DFT results

Q: What does LDA give for a neutral Ga-on-P antisite in Ca4GaP in P4/mmm (24-atom cell, from the pure elements) (remark: doubtful: it includes the strain energy of another functional's geometry)?
A: The formation energy is 2.4 eV.

Task: estimate the sX-LDA result for a neutral yttrium vacancy in YInAl$_2$N$_4$ in I$\bar{4}$ (40-atom cell).
Answer: theoretical gap between filled and empty levels 0.774 eV, net spin moment of the cell 3 μB and largest spin moment on one atom 0.601 μB

Q: What does HSE06 give for YGe$_2$ in Fddd?
A: The volume is 22 Å³/atom.

Task: estimate the r2SCAN result for SnGe$_6$Si in Cm.
Answer: density of states within about 0.4 eV of the Fermi level 0.034 states/eV per atom

Task: estimate the r2SCAN+rVV10 result for neutral antisite scandium on the arsenic sublattice in SrScAs in P4/nmm (48-atom cell).
Answer: density of states within about 0.4 eV of the Fermi level 0.871 states/eV per atom

Q: What does HSE06 give for a neutral Nb vacancy (site 1 of 2) in TaNbC2 in P-1 (32-atom cell, from the pure elements) (remark: doubtful: it includes the strain energy of another functional's geometry)?
A: The formation energy is 4.9 eV.

Q: What does r2SCAN give for titanium-site zirconium in TiTa$_2$Nb$_3$C$_3$ in R3 (1 in 4)?
A: The density of states within about 0.4 eV of the Fermi level is 0.504 states/eV per atom.

Task: estimate the MACE-MPA-0 (machine-learned potential) result for the (010) surface of Sr2Bi2O2Te3 in C2/m (8.5 Å film).
Answer: surface energy 0.4 J/m2

Q: What does HSE06 give for Pb3CdSn2Se6 in P1?
A: The theoretical widest gap near the Fermi level is 0.766 eV and the theoretical gap between filled and empty levels is 0.766 eV.

Task: estimate the PBEsol result for silicon-site aluminum (site 5 of 5) in Si$_5$C$_7$ in Pm (1 in 20) (remark: doubtful).
Answer: substitution energy 1.2 eV

Task: estimate the HSE06 result for Fe substituting for Rh in L12 TaRh3 in Pm-3m (1 in 24).
Answer: density of states within about 0.4 eV of the Fermi level 0.368 states/eV per atom, spin polarisation near the Fermi level 9.52 %, net spin moment of the cell 2.426 μB and largest spin moment on one atom 3.244 μB

Q: What does PBEsol give for Ti$_5$O$_2$ in C2/c?
A: The lowest optical phonon at the zone centre (negative if imaginary) is 142.1 cm⁻¹.